DFT results

Task: estimate the optB88-vdW on rev-vdW-DF2 geometries result for an ordered monolayer of the thiol C6HF5S (R-SH → RS* + ½ H2, R = pentafluorophenyl) on clean Ir(111) single-crystal surface (2.62 molecules per nm², 1 per cell) (remark: not checked against measurements; noisy by about 0.05 eV).
Answer: φ (uncoated substrate) 5.78 eV